| crystal | symmetry | system | method | remark | result |
|---|---|---|---|---|---|
| Ir | Fm-3m | large island of monatomic height on the (111) surface, non-reconstructed, 0 K Wulff construction using close-packed step edges of type A ((100)-like microfacet) and type B ((111)-like microfacet) plus the open edge running along [11-2] | RPBE on rescaled PBEsol geometries | the same calculation in r2SCAN+rVV10 missed its lab check | island width ratio w_max/w_min 1.15; ratio of total A-step length to island perimeter, LA/L_tot 39 %; B-step fraction of the island perimeter 61 %; proportion of the island's total edge length formed by [11-2]-oriented open steps 0.0 % |
| reaction TaH3(Cp)* → TaH2(Cp)* + H* on Si-terminated TaSi2(10-12) | - | - | r2SCAN+rVV10//rev-vdW-DF2 | this method puts whole depositions too far uphill; the surface itself rearranges | reaction energy at infinite separation of the adsorbed species -0.70 eV |